r2SCAN+rVV10 gives H/W(100) (single adatom) (remark: the slab's magnetism may be an artefact) an adatom–W bond length (shortest) at the lowest-barrier diffusion transition state of 1.81 Å, a vertical distance above the clean surface's outermost atom at the saddle of the minimum-barrier hop of 1.53 Å, a q_Bader(TS), lowest-barrier hop of -0.43 e and a magnitude of the adatom's Hirshfeld magnetic moment (spin only) at the easiest hop's transition state of 0.00 μB.

PBEsol on HSE06 geometries gives the (Sn_Ga–V_Ga) defect complex in wurtzite GaN (space group No. 186) (charge +1, spin 3/2, about Cs symmetry, nucleus: Ga with 4 N at 1.93 to 1.95 Å, 1.93 Å from the atom with the most spin, mean of 2 alike, the higher in isotropic coupling's size of 2 such) (remark: the ground state is unsure) a nuclear quadrupole coupling constant (NQCC) of gallium-69 of 8.79 MHz and a net spin within the atom's Voronoi cell of -0.002 electrons.

harmonic transition-state theory on rev-vdW-DF2 predicts that the reaction Ru(CH2CHCH2)2(cod)* → Ru(CH2CHCH2)(CH2CHCH)(cod)* + H* on Ru(0001) precovered with 1.9 CH2CHCH2 per nm² (1.59 nm² cell, cod: 1,5-cyclooctadiene) (remark: this method missed its lab check on clean surfaces' barriers; any barrier to entering the layer is left out; may be too fast, as any rise to the separated fragments isn't counted) has a log10(reaction probability per collision from the gas) at 300 °C, site blocking by the layer ignored of 0.0.

r2SCAN gives an H atom (neighbours Ga at 1.52 Å (which has 3 O); nearest O at 2.35 and 2.57 Å) at an O vacancy holding one H (charge -1; as H on metal; the missing O was bonded to 3 Ga; nearest metals Ga at 2.0 Å, Ga at 2.0 Å, Ga at 2.6 Å, In at 3.2 Å and Ga at 3.3 Å) in amorphous InGaO_x (In/Ga = 1/2) (remark: such values missed their lab check, which had only other elements; a learned potential made the glass; metals trap two of the electrons, and in HSE06 such forms are almost never as stable as charge +1) a ²H QCC (C_Q) of 0.086 MHz and an asymmetry ηQ of the quadrupole coupling tensor of 0.07.

RPBE on rescaled rev-vdW-DF2 geometries gives atomic sulfur adsorbed on the Si–Ti-terminated (0001) surface of Ti5Si3 (S at its most stable site, 2.1 atoms/nm²) (remark: the same calculation in rev-vdW-DF2 missed its lab check on pure metals) a formation energy of adsorbed S from H2S(g) with H2(g) as by-product (negative means exothermic) of -2.68 eV.

LAK on r2SCAN geometries gives an O atom (bonded to 2 In and 2 Zn; 3.86 Å from the defect) at an O vacancy with one H 2.4 Å away (charge -1; as H on metal; the missing O was bonded to 1 In and 2 Zn; the metals nearest to the vacant site are Zn at 1.5 Å, Zn at 1.6 Å, In at 2.4 Å, Zn at 2.8 Å and Zn at 2.9 Å) in amorphous 5:1:6 indium-gallium-zinc oxide (remark: such values missed their lab check; a learned potential made the glass; it may ionize in a larger cell; metals trap two of the electrons, and in HSE06 such forms are almost never as stable as charge +1) a C_Q (e²qQ/h) of ¹⁷O of 5.83 MHz.

PBEsol on r2SCAN geometries gives F interstitial at the (112) CTB in cubic Nb (space group No. 229) (laterally displaced from the ideal structure) (remark: not checked against measurements; may be too low, as whole planes slid; may not be converged with the cell's size) a minimum segregation energy over the fault sites (E_seg < 0 when bound) of 0.147 eV.

r2SCAN on HSE06 geometries predicts that interstitial Cu in diamond cubic Si (space group Fd-3m) (charge 0, spin 1/2, about Td symmetry, nucleus: Si with 4 Si at 2.36 Å, 4.69 Å from the atom with the most spin, mean of 4 alike) (remark: probably depends on the cell's size) has a net spin within the atom's Voronoi cell of 0.004 electrons.

ωB97M-V with measured sublimation enthalpies and rev-vdW-DF2's formation energy of the solid predicts that the reaction 1/2 [CoCl2]2(g) + 5/3 SiH3N(CH3)2(g) → CoSi(s) + 2/3 SiCl3N(CH3)2(g) + CH3NCH2(g) + 3 H2(g) (remark: this method missed its lab check) has a change in enthalpy on reaction, ΔH, at 298 K of -2.05 eV.

r2SCAN predicts that silver impurity atoms dissolved in trigonal Ni2Al3 (space group No. 164) (rich limits from the elemental reference phases or the onset of spontaneous vacancy formation, neglecting secondary compound phases) (remark: this method missed its lab check; this route is in doubt) has an equilibrium activation energy for diffusion by the Ni vacancy mechanism, relative to its most stable site (Ni-rich limit) of 5.82 eV, an equilibrium Ea for Al-vacancy-assisted diffusion from the ground-state site, Ni-rich of 2.95 eV, an equilibrium Ea for Ni-vacancy-assisted diffusion from the ground-state site, Al-rich of 3.25 eV and an equilibrium activation energy for diffusion by the Al vacancy mechanism, relative to its most stable site (Al-rich limit) of 5.70 eV.

r2SCAN+rVV10 predicts that ZrN(100), initially unterminated, after 1.2 N/nm² were exchanged for 2 O each (simulation cell with a 0.84 nm² cross-section parallel to the surface) has a broken back-bond count per simulation cell of 0.

r2SCAN gives interstitial Mg in GaAl3P4 (space group P-43m) (an ordered alloy) a Bader charge on Mg for defect charge state q = +2 of 1.65 e and a Bader charge on Mg for defect charge state q = 0 of 1.62 e.

r2SCAN gives BaF2 (space group Fm-3m) (fluorite-type structure, in shear on (111) along [11-2], other stresses relaxed) a frequency of the softest non-translational phonon mode in a small supercell under 21% shear strain (negative values denote imaginary modes) of 1.72 THz and a frequency of the softest non-translational phonon mode in a small supercell under 24.5% shear strain (negative values denote imaginary modes) of 1.63 THz.

HSE06 gives the (Nb_Hf–Zr_Hf) defect complex in monoclinic HfO2 (charge 0, spin 1/2, about C1 symmetry, nucleus: Hf with 7 O at 2.05 to 2.25 Å, 3.45 Å from the atom with the most spin) a net spin within the atom's Voronoi cell of 0.004 electrons and a d-orbital spin population in the atom's PAW sphere of 0.003 electrons.

RPBE on r2SCAN geometries predicts that the Y_Ta defect in trigonal Ta2N (space group No. 162) (remark: not checked against measurements) has a dissolution energy of Y with elemental bulk Y and Ta as reference states of 0.50 eV.

harmonic transition-state theory on optB88-vdW//rev-vdW-DF2 predicts that the reaction Al(CH3)3Cl* → Al(CH3)2Cl* + CH3* on Ni(111) (remark: the same calculation in rev-vdW-DF2 missed its lab check on barriers; a bond is so stretched that an adsorbate may be little more than its pieces; a pose with a barely broken bond is lower; only an estimate, as no saddle converged) has a log10(k_rev/s⁻¹) at 300 °C, per site at unit coverages of 8.1.

r2SCAN gives cleavage on the (101) plane of Bi2O2Se (space group I4/mmm) (anti-ThCr2Si2-type structure, cut between atomic planes 1.10 Å apart, with Bi outermost on both sides) an unrelaxed E_sep (opening δ = 1.4 Å) of 1.132 J/m², an unrelaxed E_sep (opening δ = 1.9 Å) of 1.381 J/m², an unrelaxed E_sep (opening δ = 2.6 Å) of 1.566 J/m², an unrelaxed E_sep (opening δ = 3.6 Å) of 1.666 J/m² and an ideal work of separation (rigid, fully separated) of 1.707 J/m².

optB88-vdW//rev-vdW-DF2 gives the reaction Al(C2H5)3I* → Al(C2H5)2I* + C2H5* on Al/Cu-terminated η2-CuAl(001) (axes b < c < a) (remark: this method puts whole depositions too far uphill) a reaction energy with each species adsorbed separately of -0.76 eV.

r2SCAN predicts that an O atom (of a hydroxyl; neighbours Zn at 1.98 Å (which has 4 O), In at 2.23 Å (6 O), In at 2.27 Å (6 O); H at 0.969 Å; 0.97 Å from the defect) at an O vacancy holding two H (charge +2; as one H on metal and a hydroxyl; the missing O was bonded to 3 In and 1 Zn; nearest metals In at 2.1 Å, In at 2.1 Å, In at 2.6 Å, Zn at 2.9 Å and In at 3.2 Å) in amorphous InZnO_x (In/Zn = 2/1) (remark: not checked against measurements; a learned potential made the glass; without the cell's charged background, about 0.2 eV higher per unit of positive charge; with the core hole its sign may differ) has an initial-state O 1s core-level shift (CLS) from the mean O binding energy in the defect-free film of 1.18 eV and an initial-state ΔBE(O 1s) vs. the same atom without the defect of 1.88 eV.

DD-RSH-CAM gives the Zn_i defect in monoclinic Al7BN8 (space group No. 8) (ordered phase of the alloy) (remark: a lower state may be missing; the guest may have taken a host atom's site; this method missed its lab check) a transition level ε(+/0) measured from the VBM of 3.73 eV and a transition level ε(+/0) measured down from the CBM of 2.17 eV.

r2SCAN predicts that an O atom (bonded to 3 Ga at 1.83 to 2.02 Å) in amorphous-phase Ga2O3 (pristine structure from quench run 6) (remark: such values missed their lab check; a learned potential made the glass) has a C_Q (e²qQ/h) of ¹⁷O of 5.59 MHz and an asymmetry ηQ of the quadrupole coupling tensor of 0.73.

LAK on r2SCAN geometries predicts that a Zn atom (neighbours O at 1.94, 1.97 and 2.10 Å; nearest metal Ga at 2.76 Å; 4.22 Å from the defect) at an O vacancy holding one H (charge 0; as H on metal; the missing O was bonded to 3 In; nearest metals In at 2.2 Å, In at 2.3 Å, In at 2.4 Å, Zn at 3.2 Å and In at 3.7 Å) in low-density a-InGaZnO4 (ρ = 4.75 g/cm³) (remark: not checked against measurements; a learned potential made the glass; it may ionize in a larger cell; the isotropic part lacks core polarization; this form is never the stable one in HSE06) has a ⁶⁷Zn isotropic hyperfine parameter A_iso of 502 MHz, a smallest-magnitude ⁶⁷Zn A-tensor principal component of 489 MHz, a ⁶⁷Zn HFC tensor principal value of intermediate magnitude of 491 MHz and a principal ⁶⁷Zn hyperfine coupling constant of largest magnitude of 524 MHz.

r2SCAN+rVV10 gives the ligand transfer F* + SnCl2 → Cl* + SnFCl, which hands Cl to a top Li atom (originally bonded to 5 F) on LiF(100) (1.18 nm² cell) a ΔZPE_ads (before reaction) of 0 eV.

BEEF-vdW on rev-vdW-DF2 geometries gives an ordered monolayer of the carboxylic acid C13H26O2 (R-COOH → RCOO* + ½ H2, R = dodecyl) on bare Ir(111) substrate (Γ = 3.93 molecules nm⁻², 1/cell) (remark: not checked against measurements; a thicker slab probably binds a little more strongly) an energy of reaction per attached molecule starting from the unfunctionalised substrate and the gas (negative if downhill) of -1.17 eV.

r2SCAN gives platinum interstitial in amorphous W2C (seeded in the largest open-volume sites and relaxed, site-averaged) (remark: this method missed its lab check; a learned potential made the glass; single hops understate the barrier to diffusion) a lowest single-hop migration barrier of 2.44 eV.

optB88-vdW//rev-vdW-DF2 gives the reaction SiOCH(CH3)2* → CH3CH(CH3)O* + Si* on Si/Ti-terminated C54-TiSi2(131) (axes a < b < c) (remark: the same calculation in rev-vdW-DF2 missed its lab check) a transition-state energy relative to the adsorbed reactant of 0.11 eV.

r2SCAN predicts that the 36 Zn atoms in amorphous Ga-Zn oxide (Ga:Zn = 1:1) (defect-free, quenched sample 4) (remark: not checked against measurements; a learned potential made the glass) has a mean Zn 1s core-level binding-energy shift in the initial-state approximation for the 27 sites bonded to 4 O, with respect to the mean of all Zn sites of 0.05 eV and a mean Zn 1s core-level binding-energy shift in the initial-state approximation for the 8 sites bonded to 5 O, with respect to the mean of all Zn sites of -0.09 eV.

r2SCAN-D4//ωB97X-D3(BJ) predicts that the gas-phase ligand exchange BHCl2 + BH3 → 2 BH2Cl (remark: not checked against measurements) has a H(products) − H(reactants) at 298 K of -8.9 kJ/mol.

r2SCAN+rVV10 predicts that the 180° DW on (100) in o-ZrO2 (Pca21) (same tetragonal pattern in both domains, no polar-layer offset, -3% strain along a and 0% along b, both perpendicular to the polarization) has a mean bond distance around Zr atoms in the domain interior of 2.146 Å, a mean bond distance around Zr atoms at the domain wall of 2.144 Å and a mean Zr bond length at the transition state for domain-wall motion of 2.151 Å.

optB88-vdW//rev-vdW-DF2 gives the reaction Rh(cod)(Cp)* → Rh(cyclo[CCH2CH2CHCHCH2CH2CH])(Cp)* + H* on Rh(211) precovered with 11.2 H per nm² (1.78 nm² cell, cod: 1,5-cyclooctadiene) (remark: the same calculation in rev-vdW-DF2 missed its lab check on clean surfaces' barriers; the barrier may be too high, as the path starts above the reactants' lowest state) a TS energy vs. gas-phase reactant of -1.08 eV and a ΔEa,app (covered − clean), with gas-phase reference states of 1.57 eV.

B3LYP-D4/C-PCM with no outer waters predicts that [Mn(C2H5O7P2)(H2O)4]⁻(aq) (octahedral, sextet, ligand bound by 2 phosphoryl O, protonated at alcohol O and phosphoryl O; ligand, in any protonation state: 1-hydroxyethane-1,1-diphosphonate) has a harmonic frequency of the highest-energy normal mode of 3832 cm-1.

rev-vdW-DF2 gives a bilayer of GaSe-type GaInS2 (S-Ga-In-S from the bottom) on HfSe2 in AbC CaaC stacking (sites lettered from the bottom, anions in capitals, strained to a common lattice) (remark: not checked against measurements; sensitive to the choice of valence shells) an energy relative to AbC AbbA stacking of 81.92 meV per unit cell and a van der Waals gap (distance between facing atomic planes) of 3.677 Å.